Computed values

(31-44) twin in hexagonal close-packed hafnium; r2SCAN (remark: not checked against measurements); work of cleaving the perfect crystal on the boundary's planes: 4.16 J/m²
c-indium sesquioxide, As interstitial defect (As_i), +3 charge state, excluding phonon scattering by free carriers; HSE06 (partly with r2SCAN force constants) + T-matrix and Boltzmann transport (remark: the same calculation in r2SCAN missed its lab check on dopants that give free carriers; the defect's scattering is probably a little low; rough, as an atom is too loosely held to be harmonic); threshold defect concentration (lowering the lattice thermal conductivity at 300 K by 10%): 3e+18 cm⁻³; threshold defect concentration (lowering the lattice thermal conductivity at 300 K by 50%): 5.8e+19 cm⁻³
third transition state in the aqueous cleavage of the Si-O bond of Si(OH)3-OSiH3 (a cluster model of SiO2) by NH2OH (by its O), 3 further explicit waters, etchant at 1 mol/L, associative path; at this point: Si-O breaks; ωB97M-V/SMD//B3LYP-D4; Si-O Wiberg bond order (bond to the leaving group): 0.22; intrinsic atomic orbital charge on the central Si: 1.90 e; intrinsic atomic orbital charge on the leaving O: -0.87 e
lone Sn atom on a one-layer-thick, defect-free h-BN membrane without a substrate; rev-vdW-DF2 on r2SCAN+rVV10 geometries (remark: the same calculation in r2SCAN+rVV10 missed its lab check); binding energy (at its deepest site, against the free atom, positive if bound): 0.52 eV; energy relative to the free atom (at the transition state for passing through): 7.88 eV
t-ZrO2:Ga (P42/nmc) with 6.25% Ga on the cation sublattice and 1.56% charge-compensating V_O on the O sublattice, +2% biaxial strain relative to the polar phase's (111) plane, lowest-energy orientation for this phase, one Zr30Ga2O63 SQS cell; PBEsol (remark: not checked against measurements; the tetragonal cell is distorted, and is tetragonal only on average); shortest edge of the pseudocubic cell: 5.093 Å; middle edge of the pseudocubic cell: 5.094 Å; longest edge of the pseudocubic cell: 5.225 Å
Ti(NH2)(HI)I3* on N/Ti-terminated TiN(100); RPBE//rev-vdW-DF2 (remark: the same calculation in rev-vdW-DF2 missed its lab check; a pose with a barely broken bond is lower; some starts fell apart, so it may be short-lived); formation energy (against Ti(s), HI(g), NH3(g) and H2(g)): -4.42 eV
gas-phase dissociative electron attachment e⁻ + ScMe → Sc + CH3⁻; B2GP-PLYP-D3(BJ)//ωB97X-D3(BJ) (remark: not checked against measurements); thermochemical threshold energy at 0 K: 2.23 eV
interstitially incorporated Tl in amorphous InGaZnO4, energetically preferred site of each cell, arithmetic mean over cells; r2SCAN+rVV10 on r2SCAN geometries (remark: not checked against measurements; a learned potential made the glass; charge or spin leaves the guest in some cells; a charge between them is left out, as it didn't stay on the guest); transition level above valence band (+3/+1): 0.54 eV
wurtzite ZnO [P63mc], Cu on Zn's site next to interstitial H, charge 0, Cs symmetry, atom: the defect's H, with 1 O and 1 Cu as neighbours; r2SCAN; single-atom (Einstein) wavenumber (stiffest axis, with all other atoms held): 3192 cm-1; single-atom (Einstein) wavenumber (middle axis, with all other atoms held): 782 cm-1; single-atom (Einstein) wavenumber (softest axis, with all other atoms held): 732 cm-1
anatase titanium(IV) oxide, vacancy–Al defect pair (V_O–Al_Ti), charge +2, spin 1/2, about C1 symmetry, nucleus: O with 3 Ti at 2.05 to 2.23 Å, with the most spin; r2SCAN on HSE06 geometries (remark: the defect's images may have set the spin's place; in a test radical the isotropic part was over 25% off the all-electron value); isotropic ¹⁷O hyperfine coupling a: -96.9 MHz; axial ¹⁷O hyperfine coupling b (A∥ = a + 2b): -120 MHz
polar orthorhombic (Pca21) HfO2 with N on 3.12% of the anion sites and compensating vacancies on 1.56% of the O sites, stress-free, Hf32O61N2 cell, uniform polarization reversal with oxygen crossing the cation planes, through Pbcm; LDA (remark: the same calculation in r2SCAN+rVV10 missed its lab check; real films switch at far lower fields); intrinsic coercive field from the path's steepest slope (forward): 21.6 MV/cm; intrinsic coercive field from the path's steepest slope (backward): 20.9 MV/cm
α-cristobalite SiO2(101) surface with 4.9 single silanol groups per nm², O atom (in C2H8HfInO3; bonded to H, Hf and In) of the adsorbed product of the step Hf-O-H* + InMe3 → Hf-O-InMe2* + CH4 (earlier: HfCl4 binds at O-H and loses Cl as HCl, then H2O replaces the grafted group's Cl with OH, releasing HCl (three times)), θ = 0.61 nm⁻²; PBEsol ΔSCF on r2SCAN+rVV10 geometries (remark: not checked against measurements; the product may have lower forms); core-level O 1s binding-energy shift (relative to O bonded to 2 H in gaseous H2O): -1.80 eV
reaction in which H2O2 in water oxidizes the gallium–nitrogen bond of the GaN model cluster Ga(OH)2(H2O)-NH2, extra explicit H2O: 3, etchant: 1 mol/L, reaction type: multistep oxidation; PBE0-D3(BJ)/SMD//B3LYP-D4 (remark: this method missed its lab check; the change with temperature is unreliable; the metal has fewer neighbors than in many solids, so may react far more easily than its film; the metal may hold too few waters; ωB97M-V's barriers on metals are below measured ones); log10 of the Eyring rate per bond in s⁻¹ (80 °C, 1 mol/L of etchant): -10.7
acid hydrolysis of the Si–O bond in the SiO2 cluster model Si(OH)3-OSi(OH)3 by aqueous H3O⁺, 1 M etchant, 4 more waters treated explicitly, associative channel; PBE0-D3(BJ)/SMD//B3LYP-D4 (remark: this method missed its lab check; probably too high, as the hydronium must stay beside the bond); Gibbs energy of the product complex relative to the separated reactants (25 °C): 27.1 kJ/mol
hydroxylated (-111) surface of monoclinic ZrO2 with 4.5 bridging OH groups per nm², C atom (in C5H7O2; bonded to O and 2 C; one of 2 alike) of reacted acetylacetone (enol) (split into C5H7O2 (on Zr) and H (on O)), θ = 0.75 nm⁻²; r2SCAN on r2SCAN+rVV10 geometries (remark: other products may be lower); Bader charge of C (ground state): 0.76 e; range of the initial-state C 1s shifts over the like atoms (highest less lowest): 0.11 eV
diamond cubic Si [Fd-3m], N on Si's site next to interstitial O, charge 0, spin 1/2, about C1 symmetry, nucleus: Si with 4 Si at 2.35 to 2.36 Å, 3.74 Å from the atom with the most spin; DD-PBE0 on HSE06 geometries (remark: the isotropic part lacks core polarization); isotropic ²⁹Si hyperfine coupling a: -31.7 MHz; axial ²⁹Si hyperfine coupling b (A∥ = a + 2b): -4.05 MHz
gas-phase fragmentation [CuCl(NH3)]⁺ → [CuCl]⁺ + NH3; ωB97M-V//ωB97X-D3(BJ) (remark: not checked against measurements; the double hybrid and the other functionals disagree); dissociation energy at 0 K: 2.87 eV
wurtzite GaN doped with Si (12.5% of cation sites), charge-compensated by cation vacancies (4.17% of cation sites), stress-free, Ga40Si6N48 SQS supercell, one configuration; r2SCAN (remark: not checked against measurements); longitudinal sound speed along c at open circuit: 8.24 km/s
N2H4 adsorbed on 4H-SiC(0001), with one H on each top Si atom, coverage 1.02 per nm², intact; ωB97M-V//r2SCAN+rVV10 (remark: not checked against measurements); adsorption energy (negative if bound): -0.21 eV
Mo(CF3)F4 + F⁺ + 2e⁻ channel in the electron ionization of gas-phase Mo(CF3)F5; r2SCAN-D4//ωB97X-D3(BJ) (remark: not checked against measurements); thermochemical threshold energy at 0 K: 21.41 eV
Pt [Fm-3m], N trapped at a vacancy, N next to 4 Pt, including the vacancy's formation, N taken from NH3 with release of H2; PBEsol on rescaled r2SCAN geometries (remark: not checked against measurements; run without spin, though r2SCAN would give the crystal moments; a site further from the vacancy may bind it more); solution energy (without zero-point energy): 3.94 eV; solution energy (with zero-point energy from r2SCAN): 3.55 eV
gas-phase ion-pair formation e⁻ + GeCl2(NEtMe) → GeCl2⁻ + NEtMe⁺ (rearranged) + e⁻; r2SCAN-D4//ωB97X-D3(BJ) (remark: not checked against measurements); thermochemical threshold energy at 0 K: 5.08 eV
HfZrO4 [Cmmm], interstitial Ta; r2SCAN (remark: the spin is unsure; a lower state may be missing); unpaired electrons (charge -2): 1; unpaired electrons (charge -3): 0.0; local moment on the Ta atom (charge +2, in its PAW sphere): 0.54 μB; local moment on the Ta atom (charge 0, in its PAW sphere): 0.44 μB; local moment on the Ta atom (charge -2, in its PAW sphere): -0.11 μB
SiO2 on (001) silicon (model 2), added F atom (bonded to 1 Si at 1.61 Å; 0.3 Å into the Si from the interface) at an O vacancy with added 2 F (charge 0; 0.4 Å into the amorphous SiO2 from the interface) in a stack; HSE06 (remark: one small model of the interface); intrinsic-atomic-orbital (IAO) charge of F (ground state): -0.53 e
single Nb adatom on suspended graphene with a six-atom vacancy formed by removing one hexagonal ring; r2SCAN+rVV10 (remark: this method missed its lab check); binding energy (at its deepest site, against the free atom, positive if bound): 9.00 eV; energy relative to bulk Nb (at its deepest site): -2.24 eV; energy relative to an adatom on the pristine sheet (at its deepest site): -7.75 eV
InGaZnO4 [P2/m], interstitial F, with its cations ordered, net spin 1 μB at charge 0 and 0 μB at charge -1; HSE06 (remark: the carrier changes its orbital on the way; one vibration describes it poorly; from an extrapolated curve; such barriers missed their lab check, and real ones can be far lower); classical capture barrier from the configuration-coordinate curves (hole capture at charge -1): 0.04 eV
gas-phase negative ion formation via e⁻ + RuH(CO) → Ru(CO)⁻ + H; r2SCAN-D4//ωB97X-D3(BJ) (remark: not checked against measurements); thermochemical threshold energy at 0 K: 1.64 eV
pristine (0001) facet of β-phase Si3N4, N atom (in C9H24HfN3; bonded to 2 C and Hf) of the adsorbed product of the step Hf(NEtMe)4 → Hf(NEtMe)3* + NEtMe*, θ = 0.67 nm⁻²; r2SCAN on r2SCAN+rVV10 geometries (remark: the surface is metastable, as it has a lower form; the product may have lower forms); Bader charge of N (ground state): -1.28 e; Bader charge of N (with the core hole, counting its charge): -1.20 e; adsorbate's gain of Bader electrons with the core hole (which overstates the charge transfer): 0.24
AlN (wurtzite), La content 25% of cation sites, stress-free, Al36La12N48 SQS supercell, one configuration; r2SCAN+rVV10 (remark: the same calculation in HSE06 missed its lab check); calculated band gap (counting any defect levels): 2.32 eV
gas-phase dissociation Al(iPr)Cl2 → AlCl2 + iPr; PBE0-D3(BJ)//ωB97X-D3(BJ) (remark: not checked against measurements); bond dissociation energy at 0 K: 2.94 eV
a-Al2O3 slab with 7.2 surface OH per nm², reaction O-[C3H9Si]* + MoO2Cl2 → O-MoOCl2(O[C3H9Si])* at a full inhibitor layer of (dimethylamino)trimethylsilane (bound by SiMe3(NMe2) + H* → SiC3H9* + C2H7N; 2.7 per nm²), less one molecule per cell,, at a gas pressure of 10 Pa, in a 1.11 nm² simulation cell; transition-state theory on optB88-vdW//r2SCAN+rVV10 (remark: not checked against measurements; from a constrained structure, not a true saddle; one patch of a glass that a learned potential made; the product can fall back, so it assumes a further step that takes 1 s; the slab has a lower form; with estimated vibrations); log10 of the net rate per site in s⁻¹, ignoring competing reactions (250 °C): -3.2; log10 of the net rate per site in s⁻¹, ignoring competing reactions (400 °C): -3.3; log10 of the net rate per site in s⁻¹, ignoring competing reactions (550 °C): -5.1
H at an interstitial site in amorphous In-Ga-Zn oxide (In:Ga:Zn = 5:1:3 at. ratio), averaged over samples; DD-PBE0 + transition-state theory with r2SCAN prefactors (remark: a learned potential made the glass; the activation energy is too high, to judge by measurements); log10 of the defect's diffusivity in cm²/s (charge +1, at 100 °C): -19.9; log10 of the defect's diffusivity in cm²/s (charge +1, at 200 °C): -15.9; log10 of the defect's diffusivity in cm²/s (charge +1, at 300 °C): -13.3; log10 of the defect's diffusivity in cm²/s (charge +1, at 400 °C): -11.5